DFT results

clean (111) facet of Pt, reaction [C4H9S]* + MoO2Cl2 → Cl* + [C4H9S]MoO2Cl at a full inhibitor layer of butanethiol (bound by BuSH → C4H9S* + ½ H2; 5.4 per nm²), surface cell area 1.67 nm², p = 10 Pa by transition-state theory on r2SCAN+rVV10 (remark: not checked against measurements; from a constrained structure, not a true saddle; the top may be a constrained point on the way into the layer; with estimated vibrations) => activation energy of the reaction from the adsorbed state, from the local Arrhenius slope at 400 °C 1.64 eV, log10(ν / s⁻¹) of the reaction out of the adsorbed state at 400 °C 12.2, common logarithm of the forward reaction rate coefficient (per second, from the adsorbed state) at 400 °C -0.1, log10 of the reactive sticking probability at 400 °C -13.2
GaN (P63mc) at a doping level of 1.2×10²¹ cm⁻³ (2.78% substitution of Ga by Cd), neutral dopants arranged periodically, fixed undoped r2SCAN cell, without spin-orbit interaction by LAK on r2SCAN geometries (remark: not checked against measurements; its carriers are neither clearly free nor bound) => net magnetisation per impurity atom 0.95 μB, local magnetization on Cd 0.06 μB, magnetic moment on the ligands of Cd 0.43 μB
free-standing (100) slab of antipolar orthorhombic (Pbca) ZrO2 with 6 cation layers, indices based on a 10.1 × 5.3 × 5.1 Å unit cell, +3% in-plane biaxial strain, no adsorbates by r2SCAN+rVV10 (remark: this method missed its lab check; it may have no barrier to the lower form; only metastable) => interlayer relaxation between cation layers 1 and 2 relative to the bulk (numbered from the surface, averaged over both faces) -2.3 %, interlayer relaxation between cation layers 2 and 3 relative to the bulk (numbered from the surface, averaged over both faces) 0.1 %, interlayer relaxation between cation layers 3 and 4 relative to the bulk (numbered from the surface, averaged over both faces) -0.3 %
adlayer of RhCp on Rh(211), surface cell area 1.07 nm² by rev-vdW-DF2 (remark: not checked against measurements) => mean energy of formation per adsorbate from Rh(s), CH4(g) and H2(g) at 0.9 per nm² 4.08 eV, mean energy of formation per adsorbate from Rh(s), CH4(g) and H2(g) at 1.9 per nm² 4.10 eV, mean energy of formation per adsorbate from Rh(s), CH4(g) and H2(g) at 2.8 per nm² 4.23 eV, mean energy of formation per adsorbate from Rh(s), CH4(g) and H2(g) at 3.7 per nm² 4.52 eV
Mg + P system (two neutral atoms in free space), lowest-lying state found, classical elastic scattering, repulsive part of the interaction, vs. relative kinetic energy by scalar-relativistic r2SCAN (remark: not checked against measurements) => momentum-transfer cross section at 100 eV 2.60 Å², momentum-transfer cross section at 300 eV 1.40 Å², momentum-transfer cross section at 1000 eV 0.637 Å², momentum-transfer cross section at 3000 eV 0.250 Å²
aqueous conversion of [Sc(NH3)(OH)(H2O)4]²⁺ (octahedral, singlet) to [Sc(NH3)(OH)(H2O)6]²⁺ (square antiprismatic, singlet), balancing H2O in the liquid state by ωB97M-V/SMD//B3LYP-D4 with 12 explicit outer waters and a learned potential's vibrations (remark: not checked against measurements; unsure by about 10 kJ/mol) => standard ΔG at 25 °C 25.0 kJ/mol
dizirconium silicide (space group I4/mcm, tetragonal), Si-on-Zr antisite (Si_Zr) by r2SCAN + dilute-defect thermodynamics with r2SCAN vibrations (remark: not checked against measurements; uses lower magnetic states in which it wasn't relaxed) => base-10 logarithm of the equilibrium number of defects per lattice site at 400 °C in the stoichiometric compound -18.2, log10 of the equilibrium defect site fraction (per lattice site) at 400 °C, 0.2 at.% Si excess -2.7, log10 of the equilibrium defect site fraction (per lattice site) at 400 °C, 0.2 at.% Zr excess -38.9
oxidation by H2O2 in water of the Si–Ge bond in SiGe under native oxide (modeled as a Si(OSiH3)3-GeH3 cluster), 3 extra explicit H2O, [etchant] = 1 M, multistep oxidation pathway by PBE0-D3(BJ)/SMD//B3LYP-D4 (remark: this method missed its lab check) => G(reactant complex) − G(separated reactants) at 25 °C 31.3 kJ/mol, free energy of the adduct intermediate relative to the isolated reactants at 25 °C 100.1 kJ/mol, Gibbs energy of the second transition state relative to the separated reactants (Ge-O forms, Si-Ge breaks, O-O breaks and 2 H transfers, 25 °C) 104.9 kJ/mol, Gibbs energy ΔG of the post-reactive complex relative to the reactants at infinite separation (25 °C) -425.8 kJ/mol
gaseous Ir(CO)(PMe3), name: carbonyl(trimethylphosphine)iridium by B2GP-PLYP-D3(BJ)//ωB97X-D3(BJ) (remark: not checked against measurements; includes a large, rough spin-orbit shift) => adiabatic ionisation potential (AIP) 6.67 eV, EA_v 0.75 eV, electron affinity (adiabatic) 1.22 eV
the gas-phase ion-pair formation e⁻ + RuI(CO)3 → Ru(CO)3⁺ + I⁻ + e⁻ by ωB97M-V//ωB97X-D3(BJ) (remark: not checked against measurements) => thermodynamic threshold energy at 0 K 6.81 eV
4H-SiC(0001), with one H on each top Si atom, reaction Si-H* + Ru(EtCp)2 → Si-Ru(EtCp)* + EtCpH (Ru(EtCp)2 = bis(ethylcyclopentadienyl)ruthenium), 0.98 nm² cell by HSE06-D3(BJ)//r2SCAN+rVV10 with a ωB97M-V cluster correction (remark: r2SCAN+rVV10 missed its lab check on barriers; a lower path may exist; on the hexagonally stacked one of this polytype's two terraces; the saddle covers only part of the step; the saddle may be that of another motion) => apparent activation energy relative to the separated reactants 3.08 eV
an isolated pair of neutral K and Br atoms, lowest electronic state found, relative to the separate atoms by scalar-relativistic Hartree-Fock (remark: not checked against measurements) => energy relative to the separated atoms at R = 0.5 Å 1252.9 eV, energy relative to the separated atoms at R = 0.6 Å 709.0 eV, energy relative to the separated atoms at R = 0.7 Å 441.6 eV, energy relative to the separated atoms at R = 0.8 Å 291.6 eV, energy relative to the separated atoms at R = 0.9 Å 197.1 eV, energy relative to the separated atoms at R = 1 Å 133.4 eV
bare Si(001)-2×1, band of the antisymmetric Ge-H stretch of GeH3 bonded to Si (2 modes per cell) at the reacting site after the step GeH4(g) → GeH3* + H* (at the two atoms of one dimer (bare Si and bare Si)), cell area 2.4 nm² by rev-vdW-DF2 (remark: the product may have lower forms) => intensity-weighted mean harmonic frequency 2058 1/cm
interstitial F in amorphous In-Ga-Zn oxide (In:Ga:Zn = 2:2:1), at a site where it rests at charge -1 as a fluoride ion, with F bonded to In at 2.18 Å, Ga at 2.22 Å, In at 2.46 Å, Fermi level at the conduction band minimum, against ½F2 by HSE (remark: a learned potential made the glass; not checked against measurements; one site in one model) => formation energy at charge -1 -3.22 eV
Ni on Pt(111) in pseudomorphic registry by GGA-PBEsol (remark: the same calculation in r2SCAN+rVV10 missed its lab check on wetting) => ΔEf (ML 1) per atom vs. unstrained bulk metal, negative for wetting 0.37 eV, incremental formation energy per atom of layer 2 vs. unstrained bulk metal 0.20 eV, incremental formation energy per atom of layer 3 vs. unstrained bulk metal 0.35 eV, change in surface free energy from the first ML at 0 K, with the metal chemical potential set to the bulk metal 0.89 J/m2, −E_ads per atom for the first monolayer, relative to free atoms (positive = bound) 5.09 eV, energy change per atom on swapping the first monolayer with the substrate's outermost layer -0.59 eV
substitutional lanthanum at the Hf site in the 180° polarization domain wall lying on (010) in Pca2_1 HfO2, defect of charge -1 at (0, 0, 0) in paraelectric parent coordinates, one per 53 Å² of Pbca-like wall, tetragonal pattern inverted, polar layers unshifted, oxygen traversing the cation plane as the wall advances by LDA on r2SCAN+rVV10 geometries (remark: not checked against measurements; uncorrected for its images' field, which can attract the wall) => easier-direction activation barrier for a domain-wall step across the defect 0.782 eV, ΔE‡ of the domain-wall step through the defect, harder direction 0.879 eV, overall barrier to wall passage through the defect, lower-barrier direction 0.974 eV, Ea for domain-wall motion past the defect (overall, hard direction) 1.047 eV
bixbyite indium oxide (space group Ia-3, cubic), C–F defect pair (C_O–F_O), charge-state-specific ground-state geometry by r²SCAN (remark: the pair may not be bound; not checked against measurements) => relaxation volume (charge state +3, electron reservoir at the VBM) 15.9 Å³, relaxation volume ΔV_rel of the +3 charge state, Fermi energy at the conduction band edge 32.1 Å³, minimum dE_f/dε over defect orientations for biaxial tensile strain in the (001) plane, q = +3, EF at the VBM -264 meV/%, maximum dE_f/dε over defect orientations for biaxial tensile strain in the (001) plane, q = +3, EF at the VBM -71 meV/%, rate of change of the formation energy with uniaxial-stress tensile strain along [110], q = +3, Fermi energy at the valence band edge, lowest value over orientations -97 meV/%, maximum strain derivative of the defect formation energy over orientations, uniaxial tension along [110], charge state +3, Fermi level at the VBM 33 meV/%
uncovered (110) face of molybdenum, surface Mo atom (bonded to 10 Mo, and to B and Cl of the adsorbate; 0.1 Å above the adsorbate-free surface's top heavy atom; one of 2 alike) beside reacted BCl3 (split into BCl (on Mo) and 2 × Cl (on Mo)), coverage 0.89 × 10¹⁴ cm⁻² by r2SCAN ΔSCF on r2SCAN+rVV10 geometries (remark: its lab check passed, but had no case like this; other products may be lower) => binding energy of the Mo 3d5/2 photoemission line (zero at the Fermi level, calibrated using one measured line) 227.73 eV, Mo 3d5/2 CLS relative to the substrate component -0.16 eV, initial-state contribution to the Mo 3d5/2 core-level shift relative to the substrate peak -0.09 eV, relaxation contribution to the Mo 3d5/2 chemical shift with respect to the substrate peak -0.07 eV
zincblende aluminum antimonide, Sn dopant on a Sb site (Sn_Sb), charge state -1, free-carrier scattering neglected by HSE06 (partly with r2SCAN force constants) + T-matrix and Boltzmann transport (remark: the same calculation in r2SCAN missed its lab check on dopants that give free carriers; the defect's scattering is probably a little low; the change in the bonds probably reaches beyond the atoms calculated) => κ_lat(300 K) at a defect concentration of 1×10¹⁷ cm⁻³ 68.6 W/m-K, kL (300 K, defect conc. 1e18 cm⁻³) 68.4 W/m-K, lattice thermal conductivity at room temperature for a defect concentration of 1 × 10¹⁹ cm⁻³ 66.6 W/m-K, lattice thermal conductivity at room temperature for a defect concentration of 1 × 10²⁰ cm⁻³ 56.0 W/m-K, phononic thermal conductivity at room temperature with 1 × 10²¹ defects per cubic centimetre 33.0 W/m-K
gaseous GaMe(iBu), name: isobutyl(methyl)gallium by r2SCAN-D4//ωB97X-D3(BJ) (remark: not checked against measurements) => vertical IE 6.77 eV, adiabatic ionisation potential (AIP) 5.72 eV, EA_v 0.47 eV, electron affinity (adiabatic) 0.98 eV, anion vertical detachment energy 1.27 eV
amorphous In-Ga-Zn oxide (In:Ga:Zn = 3:1:2), In atom (bonded to 6 O at 2.13 to 2.27 Å), defect-free, quenched sample 5 by HSE06 on r2SCAN geometries (remark: such values missed their lab check, which had only other elements; a learned potential made the glass) => C_Q(¹¹⁵In) -111 MHz
gas-phase dissociation C5Me5⁻ → C10H14⁻ (SMILES C=C1C(C)=C(C)C(C)=C1C) + H, parent molecule: pentamethylcyclopentadienyl radical by ωB97M-V//ωB97X-D3(BJ) (remark: not checked against measurements) => reaction energy for dissociation at 0 K 3.30 eV
w-Ga0.75Sc0.25N with mutually compensating cation and nitrogen vacancies (4.17% and 4.17% of the respective sublattices), fully relaxed, single Ga34Sc12N46 SQS by r2SCAN+rVV10 => lattice parameter a 3.241 Å, c-axis lattice parameter 5.216 Å
halfway point of 1/6[11-2] slip on the (111) plane in random fcc Al0.833Mg0.167, unsegregated by PBEsol on r2SCAN geometries (remark: not checked against measurements) => generalised stacking-fault energy (GSFE) 131 mJ/m²